Computed values

LDA predicts that hexagonal titanium diboride has an electronic density of states near the Fermi level (within about 0.4 eV) of 0.135 states/eV per atom.
DD-PBE0 predicts that Ba2ZrPbO6 (space group No. 87) has a calculated smallest direct gap of 4.106 eV.
SevenNet-0+D3(BJ) (machine-learned potential) predicts that Zn5Se3Te2 (space group Imm2) has a lowest optical-branch frequency at the BZ center (negative for an imaginary mode) of 38.80 cm^-1.
MS1 predicts that Au3NbS3Te (space group R3m) has a CBM effective mass of 0.26 m₀.
r²SCAN predicts that Ti5MoCo4 (space group No. 123) (biaxial ε_∥ = -1.5%, (110) plane) has a strain perpendicular to the (110) plane of 1.518 %.
PET-OMat-S (machine-learned potential) predicts that HfNb2N (space group P4/nmm) has an E_form of -0.85 eV/atom.
PBEsol+SOC gives HfAl2Si (space group No. 119) a volume per atom of 16.0 Å³ per atom.
PET-OMat-S (machine-learned potential) predicts that ordered YHf0.5Ti1.5Ir2 (space group No. 21) has a volume per atom of 20.0 Å³ per atom.